Rh4Si3As in Pm
functional: DFT-r2SCAN
reflectance (450 nm): 48 %
reflectance (550 nm): 48 %
reflectance (633 nm): 46 %
reflectance (650 nm): 45 %

CaSc2GaO in P4/mmm
functional: DFT-r2SCAN
reflectance (450 nm): 47 %
reflectance (550 nm): 54 %
reflectance (633 nm): 55 %
reflectance (650 nm): 55 %

orthorhombic LaMgRu in Cmce, orthorhombic
functional: DFT-r2SCAN
reflectance (450 nm): 46 %
reflectance (550 nm): 50 %
reflectance (633 nm): 48 %
reflectance (650 nm): 46 %

orthorhombic Dy2Ir3Ge5 in Ibam, orthorhombic
functional: DFT-r2SCAN
reflectance (450 nm): 43 %
reflectance (550 nm): 42 %
reflectance (633 nm): 42 %
reflectance (650 nm): 43 %

tetragonal Ta2CrRh in P4/mmm, tetragonal
functional: DFT-r2SCAN
reflectance (450 nm): 55 %
reflectance (550 nm): 57 %
reflectance (633 nm): 58 %
reflectance (650 nm): 58 %

hexagonal HfTiSn in P-62m, hexagonal
functional: DFT-r2SCAN
reflectance (450 nm): 45 %
reflectance (550 nm): 41 %
reflectance (633 nm): 56 %
reflectance (650 nm): 58 %

rhombohedral CaNiCu2 in R3m, rhombohedral
functional: DFT-r2SCAN
reflectance (450 nm): 52 %
reflectance (550 nm): 54 %
reflectance (633 nm): 56 %
reflectance (650 nm): 57 %

tetragonal LaYInAl in P4mm, tetragonal
functional: DFT-r2SCAN
reflectance (450 nm): 61 %
reflectance (550 nm): 61 %
reflectance (633 nm): 62 %
reflectance (650 nm): 62 %

monoclinic Ca2Ir2Ga3Al in Cm, monoclinic
functional: DFT-r2SCAN
reflectance (450 nm): 45 %
reflectance (550 nm): 54 %
reflectance (633 nm): 61 %
reflectance (650 nm): 61 %

orthorhombic RhGa3 in Cmcm, orthorhombic
functional: DFT-r2SCAN
reflectance (450 nm): 52 %
reflectance (550 nm): 51 %
reflectance (633 nm): 50 %
reflectance (650 nm): 50 %

orthorhombic AgAuAl in Cmcm, orthorhombic
functional: DFT-r2SCAN
reflectance (450 nm): 67 %
reflectance (550 nm): 67 %
reflectance (633 nm): 67 %
reflectance (650 nm): 67 %

orthorhombic YScMg in Cmcm, orthorhombic
functional: DFT-r2SCAN
reflectance (450 nm): 56 %
reflectance (550 nm): 58 %
reflectance (633 nm): 57 %
reflectance (650 nm): 56 %